[r2SCAN+rVV10] Hg3O5Te (P6_3mc): density = 9.17 g/cm³, cohesive energy = 2.67 eV/atom
[r2SCAN+rVV10] Cs10CrO5(N3)5F (P1), (1-10) surface, no spin (remark: perhaps lowered by a distortion): surface energy = 0.34 J/m2